DFT results

According to RPBE, one Pd adatom on TiN(111) fully covered with NH at the bulk-continuation N sites (unreacted with the surface) (remark: the same calculation in r2SCAN+rVV10 missed its lab check; an idealized termination) has a binding energy against the free atom (positive if bound) of 0.53 eV.
At the G0W0 from r²SCAN + r²SCAN relaxation energies level, interstitial Mo in zinc-blende BP (F-43m) (remark: a lower state may be missing; less sure for a partly filled d or f shell; not converged with the cell's size; not checked against measurements) shows a transition level above valence band (+1/0) of 0.83 eV.
According to HSE06 on r²SCAN geometries, an In atom (neighbours O at 2.07, 2.11, 2.12, 2.18 and 2.52 Å; nearest metal In at 3.10 Å; 2.43 Å from the defect) at an O vacancy (charge +1; the missing O was bonded to 4 In; nearest metals In at 2.1 Å, In at 2.3 Å, In at 2.4 Å, In at 2.4 Å and Zn at 3.3 Å) in amorphous In-Zn-O with In:Zn = 1:1 (remark: not checked against measurements; a learned potential made the glass; it may ionize in a larger cell; this method's Ga and In couplings were 30 to 70% too small in two measured radicals; the isotropic part lacks core polarization; this form is never the stable one in HSE06) has an isotropic ¹¹⁵In hyperfine coupling of 255 MHz, a principal ¹¹⁵In hyperfine value (smallest in size) of 250 MHz, a principal ¹¹⁵In hyperfine value (middle in size) of 250 MHz and a principal ¹¹⁵In hyperfine value (largest in size) of 264 MHz.
According to ωB97M-V/SMD//B3LYP-D4 with no outer waters, the aqueous conversion of [Zn(NO3)(H2O)5]⁺ (octahedral, singlet, ligand bound by 1 O) to [Zn(NO3)(H2O)4]⁺ (trigonal bipyramidal, singlet, ligand bound by 1 O) (balanced by liquid water; ligand, in any protonation state: nitrate) (remark: not checked against measurements) has a standard Gibbs energy change at 25 °C of 10.2 kJ/mol.
At the rev-vdW-DF2//r²SCAN+rVV10 level, AlEt3 adsorbed on Si0.5Ge0.5(100)-(2×1), with one H on each dimer atom (coverage 0.82 per nm², intact) (remark: not checked against measurements; one random arrangement of the alloy; counts from the monomer, though the vapour can be largely dimers; at best metastable, as a reacted form is lower in r2SCAN+rVV10) shows an adsorption energy (negative if bound) of -0.69 eV.
At the RPBE on rescaled r²SCAN geometries level, a freestanding 0.59 nm (001) film of tantalum arsenide (I41md) (4 atomic layers, unlike faces with the top one Ta-terminated, 300 K, current along the less conductive in-plane <100> axis) (remark: not checked against measurements) shows a ballistic conductance per width (Fermi level shifted by -0.2 eV) of 4.54 G₀/nm, a ballistic conductance per width (Fermi level shifted by -0.1 eV) of 3.73 G₀/nm, a ballistic conductance per width (Fermi level shifted by +0.1 eV) of 3.16 G₀/nm and a ballistic conductance per width (Fermi level shifted by +0.2 eV) of 3.46 G₀/nm.
At the r²SCAN+rVV10 level, one tungsten atom on an unsupported 1T-phase PtS2 monolayer with one sulfur vacancy on the upper side (where it lands from above, in a periodic sheet of 47 atoms) shows a highest filled level relative to the vacuum (on the atom's side) of -5.64 eV and a lowest empty level relative to the vacuum (on the atom's side) of -5.06 eV.
According to rev-vdW-DF2//r²SCAN+rVV10, the reaction H(g) → H(surface) on H-covered diamond(100) at 11.9 H atoms/nm², starting from the clean (2×1) symmetric-dimer surface (1.01 nm² cell) (remark: r2SCAN+rVV10 missed its lab check on metals; r2SCAN+rVV10's magnetism here may be an artefact) has a mean reaction energy (from zero up to this coverage) of -4.33 eV.